When Li7Ge2 (100) (space group Cmmm, orthorhombic) (terminated by 2 Li, with Li3Ge beneath) is calculated with DFT (r2SCAN), the vacuum work function is 2.5 eV.

When a Cl substitutional on O in zircon VLuO4 is calculated with r2SCAN with HSE06 band edges (remark: further charges may be stable), the luminescence band width at room temperature for capture of a hole by the defect with charge 0 is 0.66 eV.

When GaAgSeS (011) (space group I212121, orthorhombic) (Ag-terminated, with Se beneath, from the bulk band edges) is calculated with hybrid DFT (HSE06), the electron affinity is 4.1 eV.

When L12 Mn3Ge (100) (terminated by 2 Mn, with Mn beneath) is calculated with DFT (r2SCAN), the vacuum work function is 4.3 eV.